{"formula": "rock-salt YN", "sg": "Fm-3m", "case": "(110) surface, 3.5 Å film", "xc": "SevenNet-0 (machine-learned potential)", "surface energy σ [J m⁻²]": 1.4}
{"formula": "B2 RhAl", "case": "(110) surface plane, 4.2 Å film", "xc": "PET-OMAD-S (machine-learned potential)", "surface energy σ [J m⁻²]": 2.0}
{"formula": "La3Y", "sg": "P63/mmc", "case": "(0001) surface, 6.0 Å film", "xc": "GGA-PBE", "surface energy σ [J m⁻²]": 0.7}
{"formula": "rhombohedral SnGeSTe", "sg": "No. 160", "case": "(11-20) surface plane, 6.2 Å film", "xc": "GGA-PBE", "remark": "doubtful: it includes the strain energy of another functional's geometry", "surface energy σ [J m⁻²]": 0.3}